{"compound": "gaseous ZnHCl⁺", "system": "doublet, cation of: chlorohydridozinc", "method": "ωB97X-D3(BJ)", "Zn–H separation [angstrom]": 1.509, "Zn–Cl separation [angstrom]": 2.351, "Cl–Zn–H interatomic angle [°]": 180}
{"compound": "t-Hf₀.₅Zr₀.₅O₂ (110) slab in vacuum (P42/nmc, 8 cation layers)", "system": "indexed on a 3.6 × 3.6 × 5.2 Å cell, Hf and Zr in alternate planes, in-plane lattice relaxed, with areas as cut, bare", "method": "r²SCAN+rVV10", "remark": "not checked against measurements", "average bond distance in metal layer 1 counting inward from the surface (mean of top and bottom) [angstrom]": 2.054, "average bond distance in metal layer 2 counting inward from the surface (mean of top and bottom) [angstrom]": 2.130, "average bond distance in metal layer 3 counting inward from the surface (mean of top and bottom) [angstrom]": 2.154, "average bond distance in metal layer 4 counting inward from the surface (mean of top and bottom) [angstrom]": 2.154}
{"compound": "amorphous InGaZnO₄ with a low mass density of 5.53 g cm⁻³", "system": "O atom (bonded to 1 In, 1 Ga and 1 Zn; 3.03 Å from the defect) at an O vacancy (charge 0; the missing O was bonded to 1 In, 1 Ga and 1 Zn; nearest metals Zn at 1.4 Å, Ga at 1.7 Å, In at 1.9 Å, Zn at 2.8 Å and Zn at 3.4 Å)", "method": "LAK on r²SCAN geometries", "remark": "such values missed their lab check; a learned potential made the glass", "¹⁷O quadrupole coupling constant (C_Q) [MHz]": 3.81}
{"compound": "cubic silicon", "space_group": "Fd3̄m, no. 227", "system": "90° Shockley partial dislocation with an Ta interstitial, Burgers vector 1/6⟨112⟩, line along ⟨110⟩, glide plane (111), core structure: glide set, with the double-period reconstruction, one defect per 15.4 Å of line", "method": "HSE06 on r²SCAN geometries", "remark": "not checked against measurements", "stable q (core site, E_F − E_V = E_g/2) [e]": 0.00, "ground-state charge of the defect in bulk material away from the dislocation, E_F at the middle of the band gap [e]": 0.00, "charge transition level ε(+1/0) at the dislocation core, relative to the bulk VBM [eV]": 0.51, "charge transition level ε(0/-1) at the dislocation core, relative to the bulk VBM [eV]": 0.93, "Fermi level above the bulk VBM at which the defect in the bulk changes between charge states +2 and +1 [eV]": 0.38, "Fermi level above the bulk VBM at which the defect in the bulk changes between charge states +1 and 0 [eV]": 0.55}
{"compound": "monoclinic HfO2", "space_group": "P21/c", "system": "interstitial N, net spin 0 μB at charge +3 and 1 μB at charge +2", "method": "HSE06 + one-dimensional multiphonon theory", "remark": "the host also self-traps holes; the repulsion is overstated; such values missed their lab check badly, and real capture can be far faster", "σ_p (direct multiphonon, 300 K, q = +2) [cm²]": 7.1e-21, "σ_p (direct multiphonon, 150 K, q = +2) [cm²]": 1.9e-22, "σ_p (direct multiphonon, 450 K, q = +2) [cm²]": 3.8e-20, "hole capture coefficient C_p at 300 K by direct multiphonon capture, initial charge state +2 [cm³/s]": 4.7e-14, "activation energy of the hole capture cross section near 300 K for charge state +2 [eV]": 0.12}
{"compound": "hexagonal zirconium", "space_group": "P6₃/mmc, no. 194", "system": "(0001) extrinsic stacking fault", "method": "RPBE on r²SCAN geometries", "remark": "not checked against measurements", "planar fault energy [mJ/m²]": 296}
{"compound": "orthorhombic titanium monosilicide", "space_group": "Pnma, no. 62", "system": "off-center F on the Si site", "method": "PBEsol + defect scattering theory", "remark": "not checked against measurements; only the initial slope, as a whole at.% may add far less", "Δρ_0,avg/c in the dilute limit [μΩ cm per at.%]": 85.9}
{"compound": "non-crystalline Al₂O₃ with 7.2 surface OH groups per square nanometer", "system": "MoCl5 adsorbed on a full inhibitor layer of trichloro(propyl)silane (bound by Si(nPr)Cl3 + H* → SiC3H7Cl2* + HCl; 2.7 per nm²), less one molecule per cell,, 1.11 nm² cell", "method": "transition-state theory on optB88-vdW//r²SCAN+rVV10", "remark": "not checked against measurements; one patch of a glass that a learned potential made; the slab has a lower form; with estimated vibrations", "Arrhenius E_a for molecular desorption at 400 °C [eV]": 1.43, "common logarithm of k_des in s⁻¹ for the molecularly adsorbed species leaving intact at 250 °C": 4.5, "common logarithm of k_des in s⁻¹ for the molecularly adsorbed species leaving intact at 400 °C": 7.6, "common logarithm of k_des in s⁻¹ for the molecularly adsorbed species leaving intact at 550 °C": 9.6}
{"compound": "monoclinic ordered Ga₀.₁₂₅Al₀.₈₇₅N", "space_group": "Cm, no. 8", "system": "substitutional Hf on the Ga site (Hf_Ga), an ordered alloy", "method": "DD-RSH-CAM", "remark": "a lower state may be missing; this method missed its lab check on levels", "0–0 transition energy for hole capture starting from charge state 0 [eV]": 5.42, "reorganization energy for hole capture by the q = 0 defect [eV]": 1.10, "average vibrational quantum for hole capture by a center of charge 0 [meV]": 75, "lower-bound Huang-Rhys factor for capture of a hole by the defect with charge 0": 14.7, "classical barrier for nonradiative hole capture in charge state 0 [eV]": 4.22, "peak photon energy emitted if hole capture by the 0 charge state is radiative [eV]": 4.31}
{"compound": "clean (110)-oriented GaP surface", "system": "reaction AsH3(g) → AsH2* + H* (dissociative adsorption; AsH2 goes to the Ga atom and H to the P atom) at two bonded surface atoms (bare Ga and bare P), 1.25 nm² cell", "method": "RPBE//r²SCAN+rVV10", "remark": "r2SCAN+rVV10 missed its lab check on barriers", "E_act (adsorbed reactants → TS) [eV]": 1.05, "saddle-point energy relative to the reactant asymptote [eV]": 0.96, "reverse activation energy [eV]": 1.35}
{"compound": "copper at the coincidence-lattice interface between the (0001) face of Ru and the (001) face of TiN", "system": "most stable site, one solute atom per 1.01 nm², matched at 16:11 surface cells, rotated by 4.3°, TiN strained by 3.1% and -0.2%", "method": "DFT-r2SCAN", "remark": "an idealized interface, with no sites tried inside the TiN", "nearest Ti neighbour distance from the Cu solute [angstrom]": 2.48, "nearest Ru neighbour distance from the Cu solute [angstrom]": 2.49, "nearest N neighbour distance from the Cu solute [angstrom]": 3.21, "q_Bader of the Cu solute [e]": -0.18, "μ_Hirshfeld(Cu solute) [μ_B]": 0.00, "Voronoi cell volume of the Cu solute [Å^3]": 13.3}
{"compound": "dissociation of adsorbed IrH into Ir and H adatoms on Si-terminated IrSi(011) (lattice constants b < a < c)", "method": "rev-vdW-DF2", "remark": "this method puts whole depositions too far uphill", "reaction energy E_rxn, non-interacting separate adsorbates [eV]": 0.23}